Simulation summary

compound  space group  method  bulk modulus K [GPa]
Ca2V2O7  P41212  DFT (r2SCAN)  87
Bi2 I1 O4 Y1  P4/mmm  r²SCAN+rVV10  77